When orthorhombic FeErHoB₆ (space group Pbam, #55) is calculated with r2SCAN+rVV10, the volume is 10 Å³ per atom. When monoclinic Zr₂ScLi₆N₅ (space group Cm, #8) is calculated with r2SCANh, the volume is 11 Å³ per atom.